DFT results

- Mn$_{2}$CoGe (P4/mmm): PBEsol+DMFT largest lasting moment of a d shell in the paramagnet 2.380 μB, largest instantaneous moment of a d shell 2.866 μB
- Ca$_{2}$VO$_{4}$ (I4/mmm), in the unit cell of Sr$_{2}$VO$_{4}$: PBEsol+DMFT largest lasting moment of a d shell in the paramagnet 0.714 μB, largest instantaneous moment of a d shell 1.582 μB, mass enhancement of the quasiparticles 2.213
- MnFe$_{8}$Ni$_{3}$ (Pmmm): PBEsol+DMFT largest lasting moment of a d shell in the paramagnet 3.333 μB, largest instantaneous moment of a d shell 3.544 μB
- WC-type MoN: PBEsol+DMFT largest lasting moment of a d shell in the paramagnet 0.098 μB, largest instantaneous moment of a d shell 1.699 μB, mass enhancement of the quasiparticles 1.115
- Hf$_{4}$PdPtNi$_{2}$Si$_{4}$ (Pm): PBEsol+DMFT largest lasting moment of a d shell in the paramagnet 0.027 μB, largest instantaneous moment of a d shell 1.022 μB
- CoCuInSb (P2/m): PBEsol+DMFT largest lasting moment of a d shell in the paramagnet 0.247 μB, largest instantaneous moment of a d shell 1.416 μB, mass enhancement of the quasiparticles 1.333
- Sc$_{6}$FeAl$_{2}$ (P-62m): PBEsol+DMFT largest lasting moment of a d shell in the paramagnet 0.209 μB, largest instantaneous moment of a d shell 1.779 μB, mass enhancement of the quasiparticles 1.035
- Fe$_{6}$SnGe (P4/mmm), in the unit cell of Fe$_{6}$GaGe: PBEsol+DMFT largest lasting moment of a d shell in the paramagnet 1.720 μB, largest instantaneous moment of a d shell 2.272 μB
- CsCl-type CoSi (Pm-3m), uniaxial [111] strain of +0.5%: PBEsol+DMFT largest lasting moment of a d shell in the paramagnet 0.257 μB, largest instantaneous moment of a d shell 1.311 μB, mass enhancement of the quasiparticles 1.448
- SrCaNb$_{2}$O$_{6}$ (Pmn2$_{1}$), uniaxial [010] strain of +2.25%: PBEsol+DMFT largest lasting moment of a d shell in the paramagnet 0.235 μB, largest instantaneous moment of a d shell 1.498 μB, mass enhancement of the quasiparticles 1.284
- Fe$_{3}$Si$_{2}$ (R-3m): PBEsol+DMFT largest lasting moment of a d shell in the paramagnet 0.908 μB, largest instantaneous moment of a d shell 1.897 μB, mass enhancement of the quasiparticles 2.253
- YMnRh$_{2}$ (Pmmm): PBEsol+DMFT largest lasting moment of a d shell in the paramagnet 4.011 μB, largest instantaneous moment of a d shell 4.104 μB
- Fe$_{3}$Al (Fm-3m), uniaxial [110] strain of +0.75%: PBEsol+DMFT largest lasting moment of a d shell in the paramagnet 2.198 μB, largest instantaneous moment of a d shell 2.530 μB
- Mn$_{3}$Al$_{5}$ (Cmmm), (001) biaxial strain, ε = +0.75%: PBEsol+DMFT largest lasting moment of a d shell in the paramagnet 2.357 μB, largest instantaneous moment of a d shell 2.819 μB
- NiAs-type NbS: PBEsol+DMFT largest lasting moment of a d shell in the paramagnet 0.152 μB, largest instantaneous moment of a d shell 1.693 μB, mass enhancement of the quasiparticles 1.124
- FeRh$_{4}$ZnCd$_{2}$ (P4/mmm): PBEsol+DMFT (remark: not the ground state) largest lasting moment of a d shell in the paramagnet 2.980 μB, largest instantaneous moment of a d shell 3.115 μB
- Co$_{2}$Ir$_{6}$Ni (Fmmm), in the unit cell of Co$_{2}$Pt$_{6}$Ni: PBEsol+DMFT largest lasting moment of a d shell in the paramagnet 0.889 μB, largest instantaneous moment of a d shell 1.690 μB, mass enhancement of the quasiparticles 1.801
- Ti$_{2}$WMoS$_{8}$ (Imm2): PBEsol+DMFT largest lasting moment of a d shell in the paramagnet 0.076 μB, largest instantaneous moment of a d shell 1.473 μB, mass enhancement of the quasiparticles 1.073
- Fe$_{3}$TlCd$_{2}$ (P4/mmm): PBEsol+DMFT largest lasting moment of a d shell in the paramagnet 2.358 μB, largest instantaneous moment of a d shell 2.573 μB
- Cr$_{3}$NiN (P-4m2), in the unit cell of Cr$_{3}$PtN: PBEsol+DMFT largest lasting moment of a d shell in the paramagnet 1.061 μB, largest instantaneous moment of a d shell 2.342 μB, mass enhancement of the quasiparticles 2.139
- LiRhSi2 (P21/m): PBEsol+DMFT largest lasting moment of a d shell in the paramagnet 0.027 μB, largest instantaneous moment of a d shell 1.118 μB, mass enhancement of the quasiparticles 1.030
- Nb2Co4Si3 (P-3m1): PBEsol+DMFT largest lasting moment of a d shell in the paramagnet 0.193 μB, largest instantaneous moment of a d shell 1.700 μB, mass enhancement of the quasiparticles 1.308
- Nb$_{2}$AlC MAX phase, [1-100], [11-20] shear strain component = +3.6%: PBEsol+DMFT largest lasting moment of a d shell in the paramagnet 0.051 μB, largest instantaneous moment of a d shell 1.696 μB, mass enhancement of the quasiparticles 1.080
- V$_{5}$S$_{4}$Se$_{6}$ (P3m1), in the unit cell of Sn$_{5}$S$_{4}$Se$_{6}$: PBEsol+DMFT largest lasting moment of a d shell in the paramagnet 1.449 μB, largest instantaneous moment of a d shell 2.145 μB, mass enhancement of the quasiparticles 2.433
- Fe$_{2}$Ag$_{3}$Ge (P6$_{3}$/mmc): PBEsol+DMFT largest lasting moment of a d shell in the paramagnet 2.851 μB, largest instantaneous moment of a d shell 2.919 μB
- CaRuPb$_{2}$O$_{6}$ (R-3), uniaxial [1-100] strain of +3%: PBEsol+DMFT largest lasting moment of a d shell in the paramagnet 1.272 μB, largest instantaneous moment of a d shell 2.041 μB
- K2NiF4 (I4/mmm): PBEsol+DMFT (remark: not the ground state) largest lasting moment of a d shell in the paramagnet 1.928 μB, largest instantaneous moment of a d shell 1.946 μB
- HfNi$_{2}$Al$_{5}$ (I4/mmm), (001) biaxial strain, ε = -4.5%: PBEsol+DMFT largest lasting moment of a d shell in the paramagnet 0.038 μB, largest instantaneous moment of a d shell 0.918 μB, mass enhancement of the quasiparticles 1.072
- Ta$_{6}$Mo (I4/mmm): PBEsol+DMFT largest lasting moment of a d shell in the paramagnet 0.099 μB, largest instantaneous moment of a d shell 1.724 μB, mass enhancement of the quasiparticles 1.015
- MoS$_{2}$ (R-3m): PBEsol+DMFT largest lasting moment of a d shell in the paramagnet 0.124 μB, largest instantaneous moment of a d shell 1.762 μB, mass enhancement of the quasiparticles 1.086
- Ta$_{2}$W$_{4}$Mo (R-3m), uniaxial [0001] strain of -1.2%: PBEsol+DMFT largest lasting moment of a d shell in the paramagnet 0.000 μB, largest instantaneous moment of a d shell 1.709 μB, mass enhancement of the quasiparticles 1.011
- Cu2FeAlO4 (P-3m1): PBEsol+DMFT largest lasting moment of a d shell in the paramagnet 4.668 μB, largest instantaneous moment of a d shell 4.699 μB